1. ordered Cd0.75Mg0.125Zn0.125S0.75Se0.25 in No. 42: vdW-DF3-opt1 (remark: doubtful: it includes the strain energy of another functional's geometry) energy of mixing ΔE_mix (reference states: Cd3ZnS3Se and Cd3MgS3Se, both in space group Pmm2) -0.160 meV atom⁻¹